DFT results

Cu2CdSnTe2S2 [Fmm2]
functional: r2SCAN+rVV10
computed E_gap: 0.0 eV

Ag4Hg3Sn2Se9 [P1]
functional: HSE06+D3
computed E_gap: 0.9 eV

SrLaMgTaO6 [Pc]
functional: HSE06
computed E_gap: 5.8 eV

ScGa3N4 [Cm]
functional: r2SCAN
computed E_gap: 2.6 eV

In4AsP3 [Amm2]
functional: HSE06
computed E_gap: 1.0 eV

ScMn2Al5 [I4/mmm]
functional: PBEsol
computed E_gap: 0.0 eV

Bi10Mo3O24 [C2]
functional: HSE06
computed E_gap: 3.8 eV

Ti3CuS [Cmcm]
functional: r2SCAN
computed E_gap: 0.0 eV